DFT results

Experimentally, Na4SnS4 (tetragonal, second modification) has a band gap of 3.25 eV. r2SCANh predicts that Na4SnS4 (No. 114) has a calculated bandgap energy of 3.28 eV. HSE06 hybrid DFT predicts that CsCu3S2 (P-3m1) has a calculated bandgap energy of 2.60 eV. HSE06 hybrid DFT predicts that SnGe8Si (Cm) has a calculated bandgap energy of 0.64 eV. r2SCAN+rVV10 predicts that HgTlAs (Pnma) has a calculated bandgap energy of 0.00 eV. r2SCAN meta-GGA gives LaTiN2 (Pmmn) a calculated bandgap energy of 0.00 eV. r2SCAN meta-GGA gives Y2HgS4 (No. 227) a calculated bandgap energy of 0.71 eV. HSEsol gives Li3LuO3 (C2/c) a calculated bandgap energy of 6.42 eV. r2SCAN+rVV10 predicts that La3YSe6 (No. 167) has a calculated bandgap energy of 1.57 eV. r2SCAN meta-GGA gives Bi2SiTeO8 (P-1) a calculated bandgap energy of 3.06 eV. HSE06 hybrid DFT gives Rb2KLuBr6 (No. 14) a calculated bandgap energy of 5.89 eV. HSE06 hybrid DFT predicts that Rb2Pb3O7 (No. 157) has a calculated bandgap energy of 1.81 eV. HSEsol predicts that Sillén-type BaBiO2Br (No. 63) has a calculated bandgap energy of 4.18 eV. r2SCAN meta-GGA predicts that KC2N3 (No. 189) has a calculated bandgap energy of 3.08 eV. DD-r2SCANH with spin-orbit coupling gives LaTeBr (No. 129) a calculated bandgap energy of 1.20 eV. HSE06 hybrid DFT gives Cs2AuInCl6 (No. 225) a calculated bandgap energy of 0.74 eV. r2SCAN meta-GGA predicts that Na2InAlTe4 (No. 82) has a calculated bandgap energy of 2.23 eV. r2SCAN meta-GGA predicts that Be2(SO4)F2 (No. 43) has a calculated bandgap energy of 7.87 eV. When LiNbO3 (R3c) is measured, the optical gap is 3.8 eV (optical absorption). HSE06 hybrid DFT gives ilmenite-type LiNbO3 (No. 148) a calculated bandgap energy of 5.62 eV. HSE06 hybrid DFT predicts that Lu2HfO5 (No. 15) has a calculated bandgap energy of 6.24 eV. Experiment gives PdSeS (PdS2 type) a band gap of 0.65 eV. HSE06+D3 predicts that PdSeS (P212121) has a calculated bandgap energy of 0.75 eV. r2SCAN meta-GGA gives Rh3B (No. 63) a calculated bandgap energy of 0.00 eV. Measurements on Na2IrO3 (C2/m) find a band gap of 0.42 eV (Mott gap, approximate). r2SCAN meta-GGA gives Na2IrO3 (C2/m) a calculated bandgap energy of 0.00 eV. an optimally tuned hybrid with spin-orbit coupling predicts that CdS2O7 (No. 4) has a calculated bandgap energy of 8.60 eV. Experiment gives Fe3Si (Fm-3m) a band gap of 0 eV (metallic, no gap). GGA-PBE gives Fe3Si (No. 225) a calculated bandgap energy of 0.00 eV.